According to HSE12s, Hf substituting for Sr (next to 4 In and 3 Sn) in Sr2InSn [P21/m] (1 in 16) has a mean density of states in a window of roughly ±0.4 eV centred on E_F of 0.386 states/eV per atom. According to optB88-vdW, the point defect Va_{Te}× (site 3 of 4) in trigonal NbMo₂Se₂Te₄ [P3m1] (36-atom cell) (remark: doubtful: the cells may differ in a second way, such as a distortion that only some of them made, so their differences needn't come from the stated change) has a mean density of states in a window of roughly ±0.4 eV centred on E_F of 0.470 states/eV per atom. According to LDA, the point defect Ga_{Ge} in tetragonal ScRu₂Ge₂ [I4/mmm] (10% Ga) has a mean density of states in a window of roughly ±0.4 eV centred on E_F of 0.579 states/eV per atom. At the r2SCAN level, tetragonal TaCu₃ [P4/mmm] shows a mean density of states in a window of roughly ±0.4 eV centred on E_F of 0.568 states/eV per atom.